With HSE06, we obtain for K2ZrTiO6 (Cm) (+1.6% uniaxial strain along [100], other dimensions held) a calculated direct gap E$_{g}$,dir of 4.034 eV, an E$_{strain}$ of 1.635 meV/atom and a tension-positive uniaxial stress of 2.434 GPa.